{"compound": "PtV2P2Br2", "space_group": "C2/m, no. 12", "system": "under uniaxial strain of -2% in the [100] direction", "method": "PBE", "density of states N(E) averaged over approximately E_F ± 0.2 eV [states/eV per atom]": 0.549, "E(ε) − E(0) [meV/atom]": 3.214, "uniaxial stress σ (positive in tension) [GPa]": -2.589}
{"compound": "HfTiN2", "space_group": "P-6m2, no. 187", "system": "[11-20]–[1-100] shear strain: +1.5%", "method": "r2SCAN", "density of states N(E) averaged over approximately E_F ± 0.2 eV [states/eV per atom]": 0.277, "E(ε) − E(0) [meV/atom]": 1.408, "shear stress component [GPa]": 2.884}
{"compound": "WTiSe3Te", "system": "sheet, +0.75% in-plane biaxial strain", "method": "PBE", "density of states N(E) averaged over approximately E_F ± 0.2 eV [states/eV per atom]": 0.562, "E(ε) − E(0) [meV/atom]": 1.204, "average in-plane stress σ_2D (+ tensile, − compressive) [N/m]": 0.797}
{"compound": "VSnAs2Cl2", "space_group": "P2/m, no. 10", "system": "0.5 GPa", "method": "r²SCAN+rVV10", "density of states N(E) averaged over approximately E_F ± 0.2 eV [states/eV per atom]": 0.515, "spin polarization around the Fermi energy [%]": 37.62, "maximum local spin moment [μ_B]": 1.378}
{"compound": "La2FeAlO6", "space_group": "P4/mmm, no. 123", "method": "SCAN", "density of states N(E) averaged over approximately E_F ± 0.2 eV [states/eV per atom]": 0.131, "spin polarization around the Fermi energy [%]": -30.28, "maximum local spin moment [μ_B]": 3.806}
{"compound": "HfWN2", "space_group": "Imm2, no. 44", "method": "PBE", "density of states N(E) averaged over approximately E_F ± 0.2 eV [states/eV per atom]": 0.271}
{"compound": "W2Si", "space_group": "I4/mcm, no. 140", "system": "using the Ta2Si cell parameters", "method": "revPBE", "density of states N(E) averaged over approximately E_F ± 0.2 eV [states/eV per atom]": 0.645}
{"compound": "BiRuSc2O6", "space_group": "R3, no. 146", "method": "PBE", "density of states N(E) averaged over approximately E_F ± 0.2 eV [states/eV per atom]": 0.490, "spin polarization around the Fermi energy [%]": -98.51, "maximum local spin moment [μ_B]": 0.777}
{"compound": "Zr2CN", "space_group": "R-3m", "system": "-1.5% biaxial strain in the (0001) plane", "method": "PBE+SOC", "density of states N(E) averaged over approximately E_F ± 0.2 eV [states/eV per atom]": 0.248, "average Fermi velocity [10⁵ m/s]": 8.066}
{"compound": "Hf2Ge", "space_group": "I4/mcm, no. 140", "system": "+2% biaxial strain parallel to (001), zero out-of-plane strain", "method": "RPBE", "density of states N(E) averaged over approximately E_F ± 0.2 eV [states/eV per atom]": 0.395}
{"compound": "Ta2Ru2IrCo3", "space_group": "C2/m", "system": "-0.75% biaxial strain in the (001) plane", "method": "PBEsol", "density of states N(E) averaged over approximately E_F ± 0.2 eV [states/eV per atom]": 0.966, "E(ε) − E(0) [meV/atom]": 3.062, "mean biaxial stress (tension positive) [GPa]": -4.932}
{"compound": "GaBBi2", "space_group": "P3m1, no. 156", "method": "LDA", "density of states N(E) averaged over approximately E_F ± 0.2 eV [states/eV per atom]": 0.190, "average Fermi velocity [10⁵ m/s]": 4.592}